Calculated properties

We ran DD-PBE0 on O-vacancy defect in low-density a-InGaZnO4 (5.24 g cm⁻³) (site average) (remark: a learned potential made the glass; not checked against measurements; in r2SCAN it would probably ionise first at most sites; a larger cell would probably lower r2SCAN's barrier at most sites) and found that its lowest one-hop vacancy diffusion barrier, q = 0 is 1.59 eV.